{"formula": "Li2SrSiO4", "sg": "P3121", "xc": "a calculation of effective masses (r2SCAN on HSE06's structure, without spin-orbit coupling)", "magnitude of the exchange splitting of the conduction band edge [eV]": 0.00, "energy of the next band above the CBM at the same k-point, relative to the CBM [eV]": 0.74, "smallest energy separation to the next band among states near the valence band maximum [eV]": 0.00, "smallest principal effective mass of holes [m0]": 4.75, "hole effective mass in the heaviest direction [m0]": 7.96, "absolute VBM offset between spin channels [eV]": 0.00}
{"formula": "Zn₃TeS₂", "sg": "Cc, no. 9", "xc": "a calculation of effective masses (r2SCAN on HSE06's structure, without spin-orbit coupling)", "magnitude of the exchange splitting of the conduction band edge [eV]": 0.00, "energy of the next band above the CBM at the same k-point, relative to the CBM [eV]": 0.93, "smallest energy separation to the next band among states near the valence band maximum [eV]": 0.09, "smallest principal effective mass of holes [m0]": 0.28, "hole effective mass in the heaviest direction [m0]": 2.27, "absolute VBM offset between spin channels [eV]": 0.00}
{"formula": "HgCd2S3", "sg": "Cc", "xc": "a calculation of effective masses (r2SCAN on HSE06's structure, without spin-orbit coupling)", "magnitude of the exchange splitting of the conduction band edge [eV]": 0.00, "energy of the next band above the CBM at the same k-point, relative to the CBM [eV]": 1.83, "smallest energy separation to the next band among states near the valence band maximum [eV]": 0.00, "smallest principal effective mass of holes [m0]": 0.76, "hole effective mass in the heaviest direction [m0]": 0.90, "absolute VBM offset between spin channels [eV]": 0.00}
{"formula": "CdLi₂SiO₄", "sg": "Pmn2₁, no. 31", "xc": "a calculation of effective masses (r2SCAN on HSE06's structure, without spin-orbit coupling)", "magnitude of the exchange splitting of the conduction band edge [eV]": 0.00, "energy of the next band above the CBM at the same k-point, relative to the CBM [eV]": 2.34, "smallest energy separation to the next band among states near the valence band maximum [eV]": 0.00, "smallest principal effective mass of holes [m0]": 1.22, "hole effective mass in the heaviest direction [m0]": 18.61, "absolute VBM offset between spin channels [eV]": 0.00}
{"formula": "Sn₄CaTe₅", "sg": "I4/mmm, no. 139", "xc": "r2SCAN", "magnitude of the exchange splitting of the conduction band edge [eV]": 0.00, "energy of the next band above the CBM at the same k-point, relative to the CBM [eV]": 0.12, "smallest energy separation to the next band among states near the valence band maximum [eV]": 0.20, "smallest principal effective mass of holes [m0]": 0.05, "hole effective mass in the heaviest direction [m0]": 0.25, "absolute VBM offset between spin channels [eV]": 0.00}
{"formula": "Zn3SeS2", "sg": "Cc", "xc": "a calculation of effective masses (r2SCAN on HSE06's structure, without spin-orbit coupling)", "magnitude of the exchange splitting of the conduction band edge [eV]": 0.00, "energy of the next band above the CBM at the same k-point, relative to the CBM [eV]": 1.19, "smallest energy separation to the next band among states near the valence band maximum [eV]": 0.00, "smallest principal effective mass of holes [m0]": 0.51, "hole effective mass in the heaviest direction [m0]": 1.04, "absolute VBM offset between spin channels [eV]": 0.00}
{"formula": "Ga₂HgS₂", "sg": "R-3m, no. 166", "xc": "r2SCAN", "magnitude of the exchange splitting of the conduction band edge [eV]": 0.00, "energy of the next band above the CBM at the same k-point, relative to the CBM [eV]": 0.35, "smallest energy separation to the next band among states near the valence band maximum [eV]": 2.13, "smallest principal effective mass of holes [m0]": 0.66, "hole effective mass in the heaviest direction [m0]": 15.42, "absolute VBM offset between spin channels [eV]": 0.00}
{"formula": "orthorhombic cadmium orthostannate", "xc": "a calculation of effective masses (r2SCAN on HSE06's structure, without spin-orbit coupling)", "magnitude of the exchange splitting of the conduction band edge [eV]": 0.00, "energy of the next band above the CBM at the same k-point, relative to the CBM [eV]": 3.22, "smallest energy separation to the next band among states near the valence band maximum [eV]": 0.00, "smallest principal effective mass of holes [m0]": 1.85, "hole effective mass in the heaviest direction [m0]": 37.15, "absolute VBM offset between spin channels [eV]": 0.00}
{"formula": "Li10SiP2S12", "sg": "P42mc", "xc": "a calculation of effective masses (r2SCAN on HSE06's structure, without spin-orbit coupling)", "magnitude of the exchange splitting of the conduction band edge [eV]": 0.00, "energy of the next band above the CBM at the same k-point, relative to the CBM [eV]": 0.56, "smallest energy separation to the next band among states near the valence band maximum [eV]": 0.00, "smallest principal effective mass of holes [m0]": 5.65, "hole effective mass in the heaviest direction [m0]": 5.68, "absolute VBM offset between spin channels [eV]": 0.00}
{"formula": "SnMg₂GeN₄", "sg": "Pmn2₁, no. 31", "xc": "a calculation of effective masses (r2SCAN on HSE06's structure, without spin-orbit coupling)", "magnitude of the exchange splitting of the conduction band edge [eV]": 0.00, "energy of the next band above the CBM at the same k-point, relative to the CBM [eV]": 2.04, "smallest energy separation to the next band among states near the valence band maximum [eV]": 0.02, "smallest principal effective mass of holes [m0]": 0.70, "hole effective mass in the heaviest direction [m0]": 16.07, "absolute VBM offset between spin channels [eV]": 0.00}
{"formula": "Ba3Al3N5", "sg": "P-1", "xc": "a calculation of effective masses (r2SCAN on HSE06's structure, without spin-orbit coupling)", "magnitude of the exchange splitting of the conduction band edge [eV]": 0.00, "energy of the next band above the CBM at the same k-point, relative to the CBM [eV]": 0.68, "smallest energy separation to the next band among states near the valence band maximum [eV]": 0.06, "smallest principal effective mass of holes [m0]": 0.82, "hole effective mass in the heaviest direction [m0]": 7.88, "absolute VBM offset between spin channels [eV]": 0.00}
{"formula": "RuScBa₂O₆", "sg": "Fm-3m, no. 225", "xc": "r2SCAN+rVV10", "magnitude of the exchange splitting of the conduction band edge [eV]": 0.00, "absolute VBM offset between spin channels [eV]": 0.00}